Computed values

When Ni at the Σ3 (112)[1-10] symmetric tilt grain boundary in fcc Rh (one solute atom per 0.71 nm²) is calculated with RPBE (remark: only its sign in r2SCAN was checked against measurements), the solute-induced change in the work of separation per solute atom in the Rice-Wang model, lowest-energy site on either fracture surface (negative = embrittling) is -0.11 eV. We ran PBEsol on Sn at the Σ5 (310)[001] symmetric tilt grain boundary in fcc Ir (one solute atom per 0.94 nm²) (remark: only its sign in r2SCAN was checked against measurements) and found that its solute-induced change in the work of separation per solute atom in the Rice-Wang model, lowest-energy site on either fracture surface (negative = embrittling) is -2.01 eV. When Ta segregated to the coincidence interface between Rh(111) and N-terminated wurtzite AlN(000-1) (one solute atom per 0.75 nm², matched at 4:3 surface cells, rotated by 30°, AlN strained by -0.1% and -0.1%) is calculated with RPBE (remark: the same calculation in r2SCAN missed its lab check; an idealized interface, with no sites tried inside the AlN; includes a transfer of charge that parted faces wouldn't have), the Rice-Wang ΔW_sep per solute, solute retained on the cleaved AlN surface (< 0 embrittling) is -1.25 eV. We ran PBEsol on P at the Rh(111)/TiN(001) coincidence interface (one solute atom per 1.00 nm², matched at 16:11 surface cells, rotated by 4.3°, TiN strained by 2.4% and -0.8%) (remark: the same calculation in r2SCAN missed its lab check; an idealized interface, with no sites tried inside the TiN) and found that its change in ideal work of separation per segregant atom, Rice-Wang thermodynamic model, segregant on the Rh fracture surface (negative if embrittling) is -0.57 eV. We ran RPBE on Co substituting for Mo at the coincidence interface of tetragonal MoSi2(110) with Si-terminated 3C-SiC(111) (one solute atom per 0.71 nm², matched at 4:9 surface cells, rotated by 0.1°, SiC strained by -2% and -2.3%) (remark: the same calculation in r2SCAN missed its lab check; an idealized interface, with no sites tried inside the SiC; includes a transfer of charge that parted faces wouldn't have) and found that its Rice-Wang ΔW_sep per solute, solute retained on the cleaved SiC surface (< 0 embrittling) is 1.81 eV. We ran r2SCAN on Bi at the coincidence interface of Cu(111) with Al-terminated wurtzite AlN(0001) (one solute atom per 0.72 nm², matched at 13:9 surface cells, rotated by 13.9°, AlN strained by -2.2% and -2.2%) (remark: this method missed its lab check; an idealized interface, with no sites tried inside the AlN; the conductor would break within itself first; includes a transfer of charge that parted faces wouldn't have) and found that its Rice-Wang ΔW_sep per solute, solute retained on the cleaved AlN surface (< 0 embrittling) is -3.20 eV and its areal change in work of separation caused by the solute (negative if embrittling), solute on the AlN fracture surface is -0.71 J/m². We ran r2SCAN on Mg at the coincidence interface of Ru(0001) with N-terminated wurtzite AlN(000-1) (one solute atom per 0.76 nm², matched at 4:3 surface cells, rotated by 30°, AlN strained by 0.5% and 0.5%) (remark: this method missed its lab check; an idealized interface, with no sites tried inside the AlN) and found that its change in ideal work of separation per segregant atom, Rice-Wang thermodynamic model, segregant on the Ru fracture surface (negative if embrittling) is 0.06 eV and its areal change in interface separation energy caused by the solute, solute left on the Ru surface is 0.01 J/m². We ran r2SCAN on W-for-Sc substitution at the Σ3 (112)[1-10] STGB of L1_2 Al3Sc (one solute atom per 1.64 nm²) (remark: not checked against measurements; the host has moments that may be an artifact; the cut leaves faces that lie above the crystal's plain ones) and found that its solute-induced change in the work of separation per solute atom in the Rice-Wang model, lowest-energy site on either fracture surface (negative = embrittling) is -0.31 eV, its change in work of separation per unit area (solute at its most stable site on either fracture surface) is -0.03 J/m² and its energy to transfer the solute from a substitutional site in bulk Al3Sc to its most stable site on either fracture surface is -1.54 eV.